DFT results

crystal & case & theory & remark & log₁₀ of uptake rate on TiN(100) over HfO2 (lower limit, 350 °C) & upper bound on log10(r_TiN(100)/r_HfO2) at 350 °C \\
\hline
bare TiN(100) versus amorphous HfO2 with 6.7 OH per nm² & initial uptake of tetrakis(dimethylamido)hafnium after the inhibitor butylphosphonic acid (100 Pa; a layer with a one-molecule gap in each cell wherever it stays), precursor at 10 Pa & transition-state theory on r2SCAN+rVV10 (no better than guessing on published processes) & this method missed its lab check on sticking probabilities; first steps on ideal surfaces, not a film's selectivity; one patch of a glass that a learned potential made; the limits are for a further step that takes 1 s or no time; this approach missed its lab check on selectivity; uptake on HfO2 may be too high; uptake on TiN(100) is rough & -18.9 & -16.5 \\